With r²SCAN, we obtain for Sr₂Cu₅Au₁₂ (space group R-3m) a Sr 4d contribution to N(E_F) in states per eV per Sr atom of 0.28, a Cu 3d contribution to N(E_F) in states per eV per Cu atom of 0.087 and an Au 5d contribution to N(E_F) in states per eV per Au atom of 0.073.
With r²SCAN, we obtain for Cs₂KScF₆ (space group Fm-3m) a shear modulus of elasticity of 19.0 GPa, an elastic modulus of 48.9 GPa, a Poisson coefficient of 0.29, a crystal density of 3.99 g/cc, a B of 38.0 GPa and a Ranganathan–Ostoja-Starzewski anisotropy index of 0.65.
With r²SCAN, we obtain for BaSrP₂O₇ (space group Pnma) an energy above the ground-state hull of 0.0 meV/atom, a cohesive energy E_c of 5.79 eV atom⁻¹ and a crystal density of 3.88 g/cc.
Calculations on Mg2Zr3Ag2 (space group Cmmm) with r²SCAN yield a volume of 21.4 Å³ per atom.
With r²SCAN, we obtain for Hf₃V₈Al (space group R3m) a smallest vanadium–vanadium separation d_min of 2.53 Å, a nearest-neighbour Hf–V distance of 3.02 Å and a nearest-neighbour V–Al distance of 3.02 Å.
With r²SCAN, we obtain for Mg₃In₄Ga (space group I4/mmm) an ε_2 at 0.5 eV excluding the intraband (Drude) term of 165, an ε_2 at 0.75 eV excluding the intraband (Drude) term of 96, an ε_2 at 1 eV excluding the intraband (Drude) term of 79, an ε_2 at 1.25 eV excluding the intraband (Drude) term of 52, an ε_2 at 1.5 eV excluding the intraband (Drude) term of 37 and an ε_2 at 2 eV excluding the intraband (Drude) term of 18.
With r²SCAN+U, we obtain for InTaVO6 (space group C2/c) a ΔE_f of -2.59 eV atom⁻¹.
Calculations on Co₅B₂P (space group I4/mcm) with r²SCAN yield a Co 3d contribution to N(E_F) in states per eV per Co atom of 0.62, a B 2p contribution to N(E_F) in states per eV per B atom of 0.14 and a P 3p contribution to N(E_F) in states per eV per P atom of 0.17.
Calculations on Ra₂ScPaO₆ (space group Fm-3m) with HSE06 yield a calculated band gap of 5.34 eV.
With r²SCAN, we obtain for CuSeO₄·H₂O (space group P-1) a shear modulus of elasticity of 25.8 GPa, an elastic modulus of 64.0 GPa, a Poisson coefficient of 0.24, a crystal density of 3.86 g/cc, a B of 35.0 GPa and a Ranganathan–Ostoja-Starzewski anisotropy index of 1.7.
Calculations on PbBrCl (space group R-3m) with r²SCAN+rVV10 yield a magnitude of the Cl quadrupole coupling constant of 5.47 MHz and a highest ν_NQR(Cl) of 2.73 MHz.
Calculations on ordered PdIn₀.₇₅Ga₀.₂₅ (space group R3) with r²SCAN yield a bare conduction-electron plasma energy E_p of 5.02 eV, a smallest eigenvalue of the unscreened plasma frequency tensor of 4.92 eV, a lowest volume plasmon energy E_p of 12.01 eV, a localized surface plasmon resonance quality factor −ε_1/ε_2 at 633 nm of 0.36, a solar absorptance of an opaque sample of 38 % and a visible transmittance T_vis at a film thickness of 10 nm of 23 %.